crystal; case; method; remark; result
(111)-oriented β-PbF2 surface; reaction Pb(NMe2)* + F* + Ga(NMe2)3(g) → Pb(NMe2)2* + GaF(NMe2)2(g) at a top Pb atom (originally bonded to 7 F), 1.35 nm² cell; ωB97M-V//r2SCAN+rVV10; "not checked against measurements; may include a rearrangement of the surface"; ligand-uptake reaction energy 0.59 eV
decomposition of MoO2Cl2* to MoO2Cl* + Cl* over silicon-terminated Mo3Si(110) with preadsorbed hydrogen (14.8 atoms/nm²); 1.35 nm² cell; harmonic transition-state theory on rev-vdW-DF2; "this method missed its lab check on clean surfaces' barriers; the layer rearranges into a higher form than its reference, and a lower one may exist; an adsorbed state may be short-lived; may be too fast, as any rise to the separated fragments isn't counted"; "log10 of the forward rate constant in s⁻¹ at 200 °C 7.5; log10 of the forward rate constant in s⁻¹ at 300 °C 8.4; log10 of the forward rate constant in s⁻¹ at 400 °C 9.1"
a-In–Ga–Zn–O with cation ratio In:Ga:Zn = 1:1:2; "O atom (bonded to 1 In and 3 Zn; 3.53 Å from the defect) at an O vacancy (charge 0; the missing O was bonded to 2 In and 2 Zn; nearest metals Zn at 1.6 Å, In at 1.9 Å, In at 2.4 Å, Zn at 2.6 Å and Ga at 3.3 Å)"; LAK on r2SCAN geometries; "such values missed their lab check; a learned potential made the glass"; ¹⁷O C_Q 2.75 MHz
[Cr(C2O4)(H2O)4]⁺(aq) = [Cr(C2O4)(OH)(H2O)3](aq) + H⁺(aq); ligand, in any protonation state: oxalate; r2SCAN-D4/SMD//B3LYP-D4 with 12 explicit outer waters; "the same calculation in ωB97M-V/SMD missed its lab check; the method's mean absolute error on like measurements is 2.6 log units"; acidity constant pK_a at 25 °C 2.8
reaction Ir(C2H4)2(acac)* → Ir(CH3C(O)CC(CH3)O)(C2H4)2* + H* on Ir(211) precovered with 5.5 H per nm²; 1.82 nm² cell, acac: acetylacetonate; r2SCAN+rVV10//rev-vdW-DF2; the same calculation in rev-vdW-DF2 missed its lab check on clean surfaces' barriers; "transition-state energy relative to the adsorbed reactant 1.07 eV; transition-state energy referenced to the vapour-phase reactant -1.55 eV; TS energy shift, covered minus clean surface, gas-referenced 1.43 eV"
FE Hf0.5Zr0.5O2(111) (Pca2_1) between (111)-oriented platinum plates with no voltage across them; 6 cation planes thick, ordered alloy, fcc Pt strained to fit the film, abrupt single-domain model, polarization counted from cubic fluorite, with Si in place of all the outermost cations at its top interface, polarized toward the top interface, planes counted from the interface that the polarization points away from; r2SCAN+rVV10; "not checked against measurements; an electrode reconstructed"; "LDOS at EF (cation plane 1) 0.033 per eV per cation; LDOS at EF (cation plane 2) 0.0018 per eV per cation; LDOS at EF (cation plane 3) 0.00010 per eV per cation; LDOS at EF (cation plane 4) 6.9e-05 per eV per cation; LDOS at EF (cation plane 5) 0.0013 per eV per cation; LDOS at EF (cation plane 6) 0.011 per eV per cation"
clean wurtzite ZnO(10-10); "Si atom (in C4H12NSi; bonded to 2 H and N, and to O of the surface) of the adsorbed product of the step SiH2(NEt2)2 → SiH2(NEt2)* + NEt2*, coverage 0.75 per nm²"; r2SCAN ΔSCF on r2SCAN+rVV10 geometries; "its lab check passed, but had no case like this; the product may have lower forms"; Si 2p3/2 BE (vs. E_vac of the adsorbate-free surface, one-point calibration to experiment) 106.92 eV
aqueous conversion of [Ce(H3SiO4)2(OH)(H2O)4] (distorted capped trigonal prismatic, doublet, ligand bound by 2 O, protonated at O ×6) to [Ce(H2SiO4)(H3SiO4)(H2O)5] (dodecahedral, doublet, ligand bound by 3 O, protonated at O ×5); "balanced by liquid water; ligand, in any protonation state: silicate"; r2SCAN-D4/SMD//B3LYP-D4 with no outer waters; "not checked against measurements; Ce's f orbital was held fixed, which can move it by several kJ/mol"; standard Gibbs energy change (ΔG°, 25 °C) 15.2 kJ mol⁻¹
amorphous Ga-Zn oxide (Ga:Zn = 1:1); "O atom (bonded to 1 Ga and 2 Zn; 3.02 Å from the defect) at interstitial H (charge +1; as a hydroxyl; nearest metals Zn at 2.4 Å, Zn at 2.4 Å, Zn at 2.6 Å, Ga at 2.7 Å and Zn at 2.7 Å)"; HSE06 on r2SCAN geometries; "such values missed their lab check; a learned potential made the glass; includes a lasting rearrangement of the glass"; ¹⁷O C_Q 5.11 MHz
Si3N4/GaN structure with polar interfaces; "N atom (bonded to 1 N at 1.61 Å and 3 Si at 1.74 to 1.99 Å; 1.6 Å from the defect's centre; 4.7 Å into the amorphous Si3N4 from the interface at the Ga face (0001) of GaN) at an N dangling bond (backed by two Si) (charge +1; 3.6 Å into the amorphous Si3N4 from the interface at the Ga face (0001) of GaN) in a stack"; r2SCAN ΔSCF on HSE06 geometries; "atoms' shifts narrowly missed their lab check; one small model of the interface; includes this model's interface dipole"; N 1s XPS chemical shift relative to the average binding energy inside defect-free GaN 2.85 eV
gaseous Zn(NMe2)2; name: bis(dimethylamido)zinc; binary-encounter-Bethe (BEB) theory on G0W0 levels//ωB97X-D3(BJ); not checked against measurements; "Maxwell-averaged electron ionisation rate coefficient ⟨σv⟩ at Te = 2 eV 8.8e-16 m³/s; Maxwell-averaged electron ionisation rate coefficient ⟨σv⟩ at Te = 3 eV 5.4e-15 m³/s; Maxwell-averaged electron ionisation rate coefficient ⟨σv⟩ at Te = 5 eV 2.9e-14 m³/s; Maxwell-averaged electron ionisation rate coefficient ⟨σv⟩ at Te = 10 eV 1.4e-13 m³/s"
monoclinic HfO2; complex formed by substitutional Lu on the Hf site and substitutional Sn on the Hf site, charge 0, spin 1/2, about C1 symmetry, nucleus: Lu with 7 O at 2.13 to 2.39 Å, part of the defect, 4.5 Å from the atom with the most spin; PBEsol on HSE06 geometries; the isotropic part lacks core polarization; "isotropic hyperfine constant a_iso of lutetium-175 34.0 MHz; anisotropic ¹⁷⁵Lu hyperfine constant b (A∥ = a + 2b) 16.4 MHz"